DFT results

Task: estimate the r2SCAN result for a (120) slab of Ca2Cu3Ge5 (calcium copper germanide) (Ibam, orthorhombic).
Answer: surface energy 0.77 J/m2

Task: estimate the r2SCAN result for the (010) surface of Ag16Cd8Si7CS32 (Cm).
Answer: surface energy 0.52 J/m2